Crystal; System; Method; Remark; Solute segregation energy, referenced to a substitutional site in bulk Ru (negative values favour segregation) [eV]
Zn at the hcp Ru (21-31) twin grain boundary; solute swapped for a Ru atom 0.2 Å from the plane of the boundary, one per 0.93 nm² of boundary area; DFT-r2SCAN; this method missed its lab check; -0.63